Within r2SCAN + Landauer transport, (101)-twinned MnP-type NiSi with Ni replaced by Mn at the twin boundary (solute coverage of 0.99 nm⁻²) (remark: this method missed its lab check on pure metals' clean boundaries; a lower structure may exist; the solute hardly binds there; the solute's site lies off the boundary plane; the functionals differ widely on the added resistance; what a magnetic solute adds depends strongly on the functional; may not be converged) is found to have an increase in resistance-area product over the clean boundary of -0.17 fΩ m², a resistance–area product (RA) of 1.51 fΩ m², a mean reflection coefficient for electrons of 48.5 % and a conductance per area from the Landauer formula of 0.3214 ×10¹⁵ S/m².

Within r2SCAN + Landauer transport, Ru substituting for Al at the Σ3 (112)[1-10] symmetric tilt grain boundary in L12 Al3Sc (0.61 solute atoms per nm²) (remark: this method missed its lab check on pure metals' clean boundaries; may not be converged) is found to have an increase in resistance-area product over the clean boundary of 0.21 fΩ m², a resistance–area product (RA) of 1.99 fΩ m², a mean reflection coefficient for electrons of 52.8 % and a conductance per area from the Landauer formula of 0.2656 ×10¹⁵ S/m².

F at the Σ17 (530)[001] symmetric tilt grain boundary in bcc Mo (interstitial, 1.15 solute atoms per nm²) was studied in PBEsol + Landauer transport (remark: the same calculation in r2SCAN missed its lab check on pure metals' clean boundaries; may not be converged), where its increase in resistance-area product over the clean boundary equals 0.081 fΩ m², its resistance–area product (RA) equals 0.892 fΩ m², its mean reflection coefficient for electrons equals 52.4 % and its conductance per area from the Landauer formula equals 0.5877 ×10¹⁵ S/m².

Within LAK + Landauer transport, Mo at the Σ7 (321)[-111] symmetric tilt grain boundary in fcc Ir (substituting for Ir, 3.62 solute atoms per nm²) (remark: the same calculation in r2SCAN missed its lab check on pure metals' clean boundaries; the solute hardly binds there; the solute's site lies off the boundary plane; may not be converged) is found to have an increase in resistance-area product over the clean boundary of 0.186 fΩ m², a resistance–area product (RA) of 1.00 fΩ m², a mean reflection coefficient for electrons of 66.4 % and a conductance per area from the Landauer formula of 0.6629 ×10¹⁵ S/m².

substitutional Cu on the Ni site at the Σ5(210)[001] symmetric tilt grain boundary of CsCl-type NiAl (solute coverage of 1.36 nm⁻²) was studied in r2SCAN + Landauer transport (remark: this method missed its lab check on pure metals' clean boundaries; may not be converged), where its increase in resistance-area product over the clean boundary equals 0.027 fΩ m², its resistance–area product (RA) equals 0.844 fΩ m², its mean reflection coefficient for electrons equals 46.2 % and its conductance per area from the Landauer formula equals 0.5475 ×10¹⁵ S/m².

substitutional Ti on the Al site at the Σ5(210)[001] symmetric tilt grain boundary of CsCl-type RuAl (solute coverage of 0.84 nm⁻²) was studied in r2SCAN + Landauer transport (remark: this method missed its lab check on pure metals' clean boundaries; the solute hardly binds there; the solute's site lies off the boundary plane; may not be converged), where its increase in resistance-area product over the clean boundary equals 0.040 fΩ m², its resistance–area product (RA) equals 1.85 fΩ m², its mean reflection coefficient for electrons equals 71.2 % and its conductance per area from the Landauer formula equals 0.3852 ×10¹⁵ S/m².

Ni at the Σ27 (115)[1-10] symmetric tilt grain boundary in fcc Cu (substituting for Cu, 1.0 solute atoms per nm²) was studied in LAK + Landauer transport (remark: the same calculation in r2SCAN missed its lab check on pure metals' clean boundaries; may depend on the cell's size; the solute hardly binds there; the solute's site lies off the boundary plane; may not be converged; the boundary changed form in its last relaxation), where its increase in resistance-area product over the clean boundary equals 0.011 fΩ m², its resistance–area product (RA) equals 0.135 fΩ m², its mean reflection coefficient for electrons equals 13.2 % and its conductance per area from the Landauer formula equals 0.9780 ×10¹⁵ S/m².

Within PBEsol + Landauer transport, C at the Σ3 (110) twist grain boundary in bcc W (interstitial, 1.17 solute atoms per nm²) (remark: the same calculation in r2SCAN missed its lab check on pure metals' clean boundaries; the functionals differ widely on the added resistance; may not be converged) is found to have an increase in resistance-area product over the clean boundary of -0.080 fΩ m², a resistance–area product (RA) of 1.27 fΩ m², a mean reflection coefficient for electrons of 52.9 % and a conductance per area from the Landauer formula of 0.4170 ×10¹⁵ S/m².

Ru substituting for Si at the Σ9 (221)[1-10] symmetric tilt grain boundary in fluorite CoSi2 (0.79 solute atoms per nm²) was studied in r2SCAN + Landauer transport (remark: this method missed its lab check on pure metals' clean boundaries; may not be converged), where its increase in resistance-area product over the clean boundary equals 1.06 fΩ m², its resistance–area product (RA) equals 3.04 fΩ m², its mean reflection coefficient for electrons equals 71.2 % and its conductance per area from the Landauer formula equals 0.2343 ×10¹⁵ S/m².

Within PBEsol + Landauer transport, C at the Σ9 (114)[1-10] symmetric tilt boundary in face-centred cubic Rh (interstitial solute, N/A = 3.26 nm⁻²) (remark: the same calculation in r2SCAN missed its lab check on pure metals' clean boundaries; may not be converged) is found to have an increase in resistance-area product over the clean boundary of 0.128 fΩ m², a resistance–area product (RA) of 0.547 fΩ m², a mean reflection coefficient for electrons of 56.3 % and a conductance per area from the Landauer formula of 1.030 ×10¹⁵ S/m².